DFT results

## LiThNSe in R-3m, sodium-on-lithium substitution (Na_Li), substituted fraction x = 1/8
r²SCAN results
theoretical maximum gap around the Fermi energy: 2.080 eV
theoretical gap between the highest occupied and lowest unoccupied levels: 2.080 eV

## Cs2CrF6 (cesium chromium fluoride) in Fm-3m, (110) surface, 9.4 Å thick film
r²SCAN results
remark: doubtful: the cells may differ in a second way, such as a distortion that only some of them made, so their differences needn't come from the stated change
theoretical bandgap energy: 0.47 eV

## UCo in I213, (110) surface, 13.2 Å film
GGA-PBEsol results
theoretical bandgap energy: 0.00 eV

## intermetallic Mn2CoSn in F-43m, (110) surface, 4.2 Å thick film
r²SCAN results
remark: doubtful: it includes the strain energy of another functional's geometry
surface energy per unit area: 0.82 J/m²

## BaAg2Al2 in P4/nmm, (100) surface, 6.9 Å film
GGA-PBEsol results
theoretical bandgap energy: 0.00 eV

## K4H3Cl in Cmmm, sulfur-on-chlorine substitution (S_Cl), substituted fraction x = 1/8
HSE results
theoretical maximum gap around the Fermi energy: 3.627 eV
theoretical gap between the highest occupied and lowest unoccupied levels: 1.034 eV
net spin magnetisation per cell: 1 Bohr magnetons

## Co3AuSb12 in R-3, neutral Sb vacancy (next to 2 Co), 32-atom cell
r2SCAN+rVV10 results
near-Fermi-level density of states (DOS, window half-width ≈ 0.4 eV): 0.340 states/eV per atom

## intermetallic Ni2AuSn2 in P3m1
LDA results
remark: doubtful: it includes the strain energy of another functional's geometry
formation energy per atom: -0.18 eV/atom

## TaNb2WS8 (tantalum niobium tungsten sulfide) in R3m, neutral tantalum-on-niobium antisite (Ta_Nb) (site 2 of 2), supercell of 36 atoms
r2SCAN+SOC results
near-Fermi-level density of states (DOS, window half-width ≈ 0.4 eV): 0.495 states/eV per atom

## Ti6CBi2 in I4/mmm
MACE-MPA-0 (machine-learned potential) results
remark: doubtful: it relaxed to a cell whose proportions differ from the given one's by over 8%
V/N: 16.9 Å^3/atom

## NbC (niobium carbide) in Amm2
SOGGA results
near-Fermi-level density of states (DOS, window half-width ≈ 0.4 eV): 0.747 states/eV per atom

## CaInVF6 (calcium indium vanadium fluoride) in P312, neutral fluorine self-interstitial (F_i), supercell of 27 atoms
r²SCAN results
net spin magnetisation per cell: 5 Bohr magnetons
largest atomic spin magnetic moment: 1.389 Bohr magnetons

## HfO2 in Pmn21, (100) surface, 3.4 Å film
GGA-PBEsol results
surface energy per unit area: 1.32 J/m²

## Ba2SrInO in P4/mmm, neutral Ba vacancy, 40-atom cell, from the pure elements
GGA-PBEsol results
energy of formation: 1.45 eV

## Pb2STe in Pmc21, In substituting for Pb (6-fold site), 1 in 16
r²SCAN results
remark: doubtful: the result may have an error that comes from the set-up or the analysis
mean dopant–neighbour distance over the 6 closest atoms: 3.203 Å

## intermetallic MgIrZn, (110) surface slab, t ≈ 9 Å, outermost Mg atoms replaced with In
HSE results
near-Fermi-level density of states (DOS, window half-width ≈ 0.2 eV): 0.397 states/eV per atom